thermal ALD of ScSi on Sc/Si-terminated ScSi(010) (axes c < a < b) from ScCp2Cl, then Si2H6, doses: 10 Pa for 2 s then 100 Pa for 10 s, with 5 s purges
functional: a mean-field microkinetic model on RPBE//rev-vdW-DF2 (worse than guessing on published processes)
remark: this model missed its lab check; the model has no silicide that is richer in Si; the model has no sink for the precursor's carbon, so any that stays limits growth; no growth of ScSi, with solid SiC favoured; that may be false, as this functional puts deposition too far uphill
net Sc growth per cycle (200 °C): 0.00 atoms/nm²
net Sc growth per cycle (300 °C): 0.00 atoms/nm²
net Sc growth per cycle (400 °C): 0.00 atoms/nm²